We ran HSE06 on r2SCAN geometries on a Ga atom (bonded to 4 O; 3.97 Å from the defect) at an O vacancy (charge +2; the missing O was bonded to 1 In, 1 Ga and 2 Zn; nearest metals Zn at 2.2 Å, Zn at 2.4 Å, In at 2.4 Å, Ga at 3.0 Å and In at 3.6 Å) in InGaZnO4 with an amorphous structure (remark: such values missed their lab check; a learned potential made the glass; includes a lasting rearrangement of the glass; the sign means little, as η is near 1) and found that its ⁷¹Ga quadrupole coupling constant (C_Q) is -26.4 MHz.